Simulation summary

- amorphous In-Zn oxide (In:Zn = 1:3), O atom (of a hydroxyl; neighbours Zn at 1.94 Å (which has 4 O), In at 2.06 Å (6 O); H at 0.999 Å; 1.0 Å from the defect) at interstitial H (charge +1; as a hydroxyl; nearest metals Zn at 2.3 Å, Zn at 2.5 Å, In at 2.6 Å, In at 2.9 Å and Zn at 2.9 Å), 1 eV broadening, energy scale calibrated to ZnO's measured peak: r²SCAN with a full core hole (remark: not checked against measurements; a learned potential made the glass; includes a lasting rearrangement of the glass) maximum cross section σ_max of the sole O K-edge absorption peak 1.26 Mb